First-principles data

Q: What does r2SCAN+rVV10 give for a neutral native Mo interstitial in trigonal ordered W0.5Mo0.5S2 (space group P-3m1, No. 164) (48-atom cell, from the pure elements) (remark: doubtful: it includes the strain energy of another functional's geometry)?
A: The energy of formation is 2.7 eV.

Task: estimate the DFT (PBE) result for MgSiO3 (space group C2/m).
Answer: shortest interatomic distance d_min 1.604 Å